Computed values

formula & symmetry & functional & shear modulus [GPa] & Young's modulus [GPa] & experiment \\
\hline
AgAlTe4Zn2 & I-42m & r2SCAN+rVV10 & 21 & 55 & - \\
Al2MgTe4 & I-4 & r2SCAN+rVV10 & 17 & 44 & - \\
GeO6Re2 & P-31m & DFT-r2SCAN & 171 & 431 & - \\
Mo6S8Zr & P1 & DFT-r2SCAN & 33 & 90 & - \\
2H-TaTe2 & - & r2SCAN+rVV10 & 22 & 55 & - \\
Mg3N11Zr8 & R-3m & DFT-r2SCAN & 142 & 350 & - \\
Co2OSiV3 & Fd-3m & DFT-r2SCAN & 154 & 384 & - \\
Nb2BSe & P63/mmc & DFT-PBEsol & 115 & 286 & - \\
IrO4V & C2/m & r2SCAN+U & 54 & 149 & - \\
Fe3Li2Na4O16P4 & P-1 & r2SCAN+U & 42 & 107 & - \\
Pa3RhSn3Tc2 & P-6 & DFT-r2SCAN & 30 & 85 & - \\
ZnAlIrO4 & Imma & DFT-r2SCAN & 80 & 211 & - \\
ordered Hg0.5Cd0.25Zn0.25Se0.25S0.75 & P1 & r2SCAN+rVV10 & 18 & 49 & - \\
In3KSe4 & I422 & r2SCAN+rVV10 & 16 & 41 & - \\
Mg2MnNb2O8 & C2/c & r2SCAN+U & 64 & 166 & - \\
B4KMg & P6/mmm & DFT-r2SCAN & 80 & 192 & - \\
Mn3Si & Pm-3m & DFT-r2SCAN & 101 & 245 & - \\
coesite (SiO2) & C2/c & DFT-r2SCAN & 62 & 156 & shear modulus = 61.6 GPa (coesite, 298 K, Voigt-Reuss-Hill average), Young's modulus = 157.06 GPa (coesite, 298 K, isotropic aggregate average from single-crystal elastic constants) \\
CrLiO6Te2 & P3 & r2SCAN+U & 39 & 94 & - \\
B2TaTi & Pmc21 & DFT-PBEsol & 213 & 503 & - \\
orthorhombic CuTa2O6 & Pmmm & r2SCAN+U & 104 & 264 & - \\
MgCuSn & F-43m & DFT-PBEsol & 38 & 96 & - \\
ordered MoGe0.75Si0.25 & R3 & DFT-r2SCAN & 118 & 297 & - \\
AgGa3 & P4/mmm & r2SCAN+rVV10 & 11.4 & 32.6 & - \\
NbVTe2Cl6O2F8 & Cm & r2SCAN+rVV10 & 8 & 22 & - \\
KAcTe2 & P63/mmc & r2SCAN+rVV10 & 15 & 38 & - \\
Zr3NiRuRhIn3 & P-6 & DFT-r2SCAN & 41.5 & 113 & - \\
MgAu2O4 & C2221 & DFT-r2SCAN & 48 & 127 & - \\
Nb4TiW2Zn & P4mm & DFT-r2SCAN & 38 & 106 & - \\
IrPaSn & F-43m & DFT-r2SCAN & 53 & 142 & - \\
AlBe2F14H4InNNa2Tl3 & P1 & r2SCAN+rVV10 & 13 & 35 & - \\
As3IrSi3 & Cmc21 & DFT-r2SCAN & 77 & 189 & - \\